Computed values

- InGaZnO4 (P2/m), Al on Zn's site next to interstitial O, Ga and Zn ordered in rows, charge 0, spin 1/2, about C1 symmetry, nucleus: Zn with 5 O at 2.00 to 2.22 Å, 2.38 Å from the atom with the most spin: hybrid DFT (HSE06) (remark: this charge is never the stable one; the isotropic part lacks core polarization) principal ⁶⁷Zn hyperfine value (smallest in size) -4.85 MHz, principal ⁶⁷Zn hyperfine value (middle in size) -8.63 MHz, principal ⁶⁷Zn hyperfine value (largest in size) -10.1 MHz